Au2RuF8 (P-1) by r2SCAN+rVV10 => stiffness matrix element C11 74.7 GPa, stiffness matrix element C12 21.5 GPa, stiffness matrix element C13 13.6 GPa, stiffness matrix element C22 55.2 GPa, stiffness matrix element C23 20.0 GPa, stiffness matrix element C33 37.0 GPa
VCoRuZn intermetallic (F4̄3m, cubic) by r²SCAN => zinc 3d occupation number per atom 9.9, occupied Zn 3d band centre relative to EF -7.21 eV
Ba2SrF8 (C2/m) by r²SCAN => mh* (∥ b) 2.5 m₀, hole effective mass at 2° from the c axis 9.2 m₀
ordered Ba₀.₂Sr₀.₈ (R3̄m, rhombohedral) by r²SCAN => plasma frequency ωp 1.35 eV, √⟨v_F²⟩ 1.93 ×10⁵ m/s, resistivity–mean free path product (ρλ) 58.6 ×10⁻¹⁶ Ω m², min. plasma freq. 0.95 eV, ħω_p (max) 1.51 eV, ρλ product along the best axis 48.7 ×10⁻¹⁶ Ω m²
potassium mercury zinc fluoride (K₃Hg₂ZnF₉) (P3̄m1, trigonal) by HSE => calculated direct band gap 3.52 eV, calculated SOC-corrected band gap 3.03 eV, calculated minimum direct band gap with spin-orbit coupling 3.42 eV
La₁₂SnGe₄S₂₈ (P1, triclinic) by r²SCAN => density of states effective mass for electrons 2.5 m₀, effective conduction band density of states (300 K) 9.9e+19 cm^-3, energy distance from the lowest conduction band to the next 0.51 eV, hole effective mass 5.9 m₀, hole density-of-states effective mass 7.1 m₀, effective density of states in the valence band at 300 K 4.7e+20 cm^-3
Sr6HoSc(BO3)6 (R-3) by r²SCAN => K0 80 GPa
La₄Co₄Ga intermetallic (C2/m, monoclinic) by r²SCAN => stiffness matrix element C11 55.1 GPa, stiffness matrix element C12 43.7 GPa, stiffness matrix element C13 51.6 GPa, stiffness matrix element C22 100 GPa, stiffness matrix element C23 43.6 GPa, stiffness matrix element C33 88.4 GPa